Computed values

With PBE+D3(BJ), we obtain for an isolated sheet of PtSeTe (remark: doubtful) an E_vac − E_CBM of 4.6 eV.
With vdW-DF-C09, we obtain for an isolated sheet of MoSSe (parallel-stacked bilayer, S on top of Mo) (remark: doubtful) a valence band maximum below the vacuum level of 4.7 eV.
Calculations on Ga2AlInSb4 (Pmm2) (1 + 1 superlattice) with SevenNet-0 (machine-learned potential) yield a VRH shear modulus G of 14.57 GPa, a modulus of elasticity (Hill average) of 39.05 GPa, a ν_VRH of 0.340, a Vickers hardness predicted by an empirical model of 2.201 GPa, a longitudinal sound velocity vl (polycrystalline) of 3.455 km/s and a polycrystalline shear wave velocity of 1.702 km/s.
With PBEsol, we obtain for hexagonal La2O3 (P-3m1, no. 164) (remark: doubtful) a CBM effective mass of 1.28 m_e.
Calculations on AlInGa2N2As2 (Pmm2, no. 25) (superlattice period 1 + 1) with MACE-MPA-0 (machine-learned potential) (remark: doubtful: it relaxed to a cell whose proportions differ from the given one's by over 8%) yield a mean atomic volume of 18 A^3/atom.
With GLLB-SC, we obtain for AlGaP2 (P-4m2, no. 115) (superlattice period 3 + 3) a harmonic mean of the directional hole effective masses of 0.325 m_e.
With PBE, we obtain for CsSnICl2 (P4/mmm, no. 123) a CBM effective mass of 0.10 m_e.
Calculations on half-Heusler MgCuSb with rev-vdW-DF2 yield an electronic density of states near the Fermi level (within about 0.4 eV) of 0.148 states/eV per atom.
With r2SCAN, we obtain for NaLiSb2Se4 (Pmm2, no. 25) (superlattice period 3 + 3) (remark: doubtful: differences from other cells or methods may come from unequal k-meshes, smearings or other settings) a mean nearest-neighbour (NN) spacing of 2.795 angstrom.
With PBEsol, we obtain for Pd2SnPtTe4 (P-1, no. 2) (superlattice period 2 + 2) a mean atomic volume of 24 A^3/atom.
With PET-OMat-S (machine-learned potential), we obtain for Co2NiPtCu4 (P4mm, no. 99) (superlattice period 1 + 1) a mean atomic volume of 12 A^3/atom.
With HSE06+D3(BJ), we obtain for a sheet of BiSbSe3 (two layers, turned 180°, Se over Se) (remark: doubtful) an E_vac − E_CBM of 4.8 eV.
With SevenNet-l3i5 (machine-learned potential), we obtain for MnCoPdNi (Pmmm, no. 47) a bulk modulus of 139 GPa.
With r2SCAN, we obtain for a sheet of WS2 (two layers, turned 180°, S over S) an E_vac − E_CBM of 3.9 eV.
With PBEsol, we obtain for HfMoV2O8 (C222, no. 21) (superlattice period 2 + 2) an average nearest-neighbor distance around Hf (CN = 6) of 2.051 angstrom.
With RPBE, we obtain for WMoCo3Ni3 (P-6m2, no. 187) (superlattice period 1 + 1) a mean atomic volume of 12 A^3/atom.